Simulation summary

formula & case & theory & remark & polar displacement in the film's middle as a share of the bulk's (along the bulk's direction) [%] & polar displacement of the cations relative to the anions in the film's middle (in-plane magnitude) [Å] & polar displacement of the cations relative to the anions in the film's middle (out-of-plane magnitude) [Å] \\
\hline
substrate-free HfO$_2$ film with a thickness of 7 cation layers, cut parallel to the (100) plane of the polar Pca21 crystal & polar axis c, bare & r2SCAN+rVV10 & not checked against measurements & 89 & 0.256 & 0.000 \\